Computed values

formula  case  functional  remark  result
gas-phase dissociation Se2 → Se + Se  parent molecule: diselenium  PBE0-D3(BJ)//ωB97X-D3(BJ)  not checked against measurements  bond dissociation energy at 0 K 3.51 eV
bare TiN(100)  surface Ti atom (bonded to 4 N, and to N of the adsorbate; 0.2 Å below the adsorbate-free surface's top heavy atom; one of 2 alike) beside adsorbed atomic N, coverage 0.86 per nm²  r²SCAN ΔSCF on r²SCAN+rVV10 geometries  its lab check passed, but had no case like this; its calibration, in a metal, may not carry over; a bond of the surface opens  binding energy E_b of the titanium 2p3/2 level with respect to the Fermi energy after calibration to one experimental line 454.65 eV
clean Si(100)-p(2×2) surface with asymmetric dimers  C atom (bonded to H and 2 C, and to Si of the surface; one of 2 alike) of intact adsorbed pyrrole, coverage 0.85 per nm²  PBEsol ΔSCF on r²SCAN+rVV10 geometries  not checked against measurements  core-level C 1s binding-energy shift (relative to C bonded to H and 2 C in gaseous pyrrole) -0.77 eV
amorphous HfO₂ with 6.7 OH/nm²  reaction [C6H6N]* + MoO2Cl2 → Cl* + [C6H6N]MoO2Cl at a full inhibitor layer of aniline (bound by aniline + OH* → C6H6N* + H2O; 4.2 per nm²), less one molecule per cell,, 1.19 nm² cell  r²SCAN+rVV10  not checked against measurements; one patch of a glass that a learned potential made  overall reaction energy, separated reactants to separated products -0.25 eV